DFT results

C9Cl5N (P-1) was studied in rVV10, where its volume equals 16.9 Å³/atom.
Au2Bi2In (P21/m) (+1.6% (100) biaxial strain) was studied in TM (remark: doubtful), where its density of states within about 0.2 eV of the Fermi level equals 0.382 states/eV per atom.
Within HSE06@PBE, K6ZnCdH10 (I-42m) (+1% biaxial strain in the (001) plane) is found to have a calculated band gap of 4.68 eV.
Within GGA-PBEsol, hexagonal lithium peroxide is found to have an elastic constant C33 of 181.2 GPa, an elastic constant C44 of 37.93 GPa, a Poisson's ratio (Hill average) of 0.220, a longitudinal speed of sound in a polycrystal of 7.878 km/s, a transverse speed of sound in a polycrystal of 4.718 km/s and an elastic Debye temperature of 777.2 K.
NSiY3 (Cmcm) (-1% (001) biaxial strain) was studied in r2SCAN meta-GGA, where its volume equals 20.7 Å³/atom.
Within PET-OMat-S (machine-learned potential), CuFeNi3 (Imm2) is found to have a formation energy of -0.01 eV/atom.
Within DFT-LDA, C7H8S (P21) is found to have a hole mass (harmonic mean over directions) of 5.056 m_e.
krypton (Fm-3m) (P = 4.5 GPa) was studied in BEEF-vdW, where its volume equals 35.1 Å³/atom.
AgAu3Bi4O8 (Imm2) was studied in DFT-LDA, where its calculated smallest direct gap equals 1.468 eV.
Within GGA-PBEsol, MgLi2SiSe4 (I-42m) is found to have a formation energy of -0.94 eV/atom.
trigonal potassium fluorogermanate (+2.4% (0001) biaxial strain) was studied in GW (G₀W₀@PBE), where its calculated band gap equals 10.33 eV.
BaO8Se2Sr (P-3m1) was studied in GGA-PBEsol, where its formation energy equals -1.73 eV/atom.
BiKO6Zr2 (R3) was studied in PET-MAD-S 1.6 (machine-learned potential), where its elastic constant C44 equals 63.24 GPa, its Poisson's ratio (Hill average) equals 0.239, its longitudinal speed of sound in a polycrystal equals 5.582 km/s, its transverse speed of sound in a polycrystal equals 3.267 km/s and its elastic Debye temperature equals 443.9 K.
As2Mg6Mn (P-62m) was studied in PBEsol+SOC, where its net magnetic moment equals 0.40 μB/atom.
Al4CO4 (Cmc21) (+2% biaxial strain in the (001) plane, other dimensions held) was studied in GW (G₀W₀@PBEsol), where its calculated band gap equals 5.61 eV.
BaSiZn (P63/mmc) (biaxially strained by +2.4% in the (10-10) plane, cell otherwise fixed) was studied in r2SCAN meta-GGA, where its density of states within about 0.2 eV of the Fermi level equals 0.248 states/eV per atom, its energy relative to the unstrained cell equals 10.43 meV/atom and its mean in-plane stress, positive in tension equals 2.530 GPa.
stannite Cu2SiTe4Zn (I-42m) (+1.5% uniaxial strain parallel to [110]) was studied in HSE06 hybrid DFT, where its volume equals 27.0 Å³/atom.
Within r2SCAN+D3(BJ)-ATM, C5H6N2Se4 (P-1) (P = 6 GPa) is found to have a density of states within about 0.4 eV of the Fermi level of 0.067 states/eV per atom.
Within r2SCAN meta-GGA, Al6AsGa2N4Sb3 (Cm) (+4.5% strain along [010], no Poisson relaxation) is found to have a mean distance to the nearest neighbour of 2.171 Å, a shortest distance from Sb to its first shell of neighbours of 2.694 Å and a longest distance from Sb to its first shell of neighbours of 3.048 Å.
Within optB88-vdW, Mo4S5Se2Te (Cm) (fixed Zr4Se2TeS5 cell) is found to have a density of states within about 0.4 eV of the Fermi level of 0.753 states/eV per atom.
Within PET-OMAD-S (machine-learned potential), AlCuIr (Imma) is found to have a lowest optical phonon at the zone centre (negative if imaginary) of -62.80 cm⁻¹.
Hf2SSe7Zr2 (P3m1) was studied in rev-vdW-DF2 (remark: doubtful: the gap is so narrow that the bands may be inverted), where its mean electron effective mass equals 0.47 m_e.
AgBr6Cs2Cu (I4/mmm) (+2% (001) biaxial strain) was studied in GGA-PBEsol, where its volume equals 31.2 Å³/atom.
Within vdW-DF2, CsHg2Sb2Tl (P-3m1) is found to have a formation energy of -0.13 eV/atom.